DFT results

## Ga1 Rh1 Sc1 (Pnma)
SevenNet-l3i5 (machine-learned potential) results
formation energy from the elements: -0.88 eV/atom

## Cd2 K1 Li2 Rb1 Te4 (C222)
DFT-PBEsol results
formation energy from the elements: -0.84 eV/atom

## Co2 Nb1 Ru2 W1 (Imm2)
DFT-PBEsol results
formation energy from the elements: 0.03 eV/atom

## In5 P1 Sb4 (R3m)
DFT-r2SCAN results
formation energy from the elements: -0.23 eV/atom

## CI5NS2 (P-1)
r²SCAN+D3(BJ) results
formation energy from the elements: 0.01 eV/atom

## Au1 W2 (C2/m)
DFT-PBEsol results
formation energy from the elements: 0.33 eV/atom

## Al4 Ge1 S10 Zr1 (Amm2)
SevenNet-0 (machine-learned potential) results
formation energy from the elements: -0.89 eV/atom

## ZnRhSi2 (P4/nmm)
SevenNet-l3i5 (machine-learned potential) results
formation energy from the elements: -0.36 eV/atom

## yttrium monosulfide (YS) (P6<sub>3</sub>/mmc), initially NiAs-type
PET-OMat-S (machine-learned potential) results
formation energy from the elements: -1.91 eV/atom

## La3 N2 Sn1 (I4/mmm)
DFT-PBEsol results
formation energy from the elements: -1.16 eV/atom

## Al1 Nd2 Ni4 Si3 (P-4m2)
DFT-PBEsol results
formation energy from the elements: -0.78 eV/atom

## As1 In2 P1 (Imma)
PET-OMAD-S (machine-learned potential) results
formation energy from the elements: -0.03 eV/atom

## Nb3VPt8 (Immm)
SevenNet-l3i5 (machine-learned potential) results
formation energy from the elements: -0.64 eV/atom

## Ca6 Mo1 O18 W3 (R3)
MS0 results
remark: doubtful: it includes the strain energy of another functional's geometry
formation energy from the elements: -2.78 eV/atom

## Ba3WN3 (Cmcm)
DFT-PBEsol results
formation energy from the elements: -0.80 eV/atom

## CrRu5Si4 (P4/mmm)
DFT-HSE06 results
remark: not the ground state
formation energy from the elements: -0.68 eV/atom

## Pb3 Se4 Zn1 (R-3m)
DFT-HSE06 results
formation energy from the elements: -0.55 eV/atom

## La1 Si3 (Pm-3m)
DFT-r2SCAN results
formation energy from the elements: -0.07 eV/atom

## RbCuF6 (R-3)
DFT-HSE06 results
formation energy from the elements: -1.34 eV/atom

## Br1 C5 Cl3 O1 S1 (P2<sub>1</sub>/c)
SevenNet-l3i5+D3(BJ) (machine-learned potential) results
formation energy from the elements: -0.18 eV/atom

## Hf1 Ni4 V1 (Pmmn)
DFT-r2SCAN results
formation energy from the elements: -0.29 eV/atom

## Ni1 S4 Y5 (I4/m)
DFT (LDA) results
remark: doubtful: it includes the strain energy of another functional's geometry
formation energy from the elements: -1.92 eV/atom

## Bi2 Ca2 Se1 Sr2 (I4/mmm)
PET-OMAD-S (machine-learned potential) results
formation energy from the elements: -1.18 eV/atom

## Ta3Ga4 (Immm)
DFT-PBEsol results
formation energy from the elements: -0.11 eV/atom